{"compound": "GaZr2Te4", "space_group": "C2/m", "method": "r2SCAN+rVV10", "elastic modulus c11 [GPa]": 35.4, "elastic modulus c12 [GPa]": 16.2, "elastic modulus c13 [GPa]": 15.8, "elastic modulus c22 [GPa]": 73.8, "elastic modulus c23 [GPa]": 18.7, "elastic modulus c33 [GPa]": 65.4}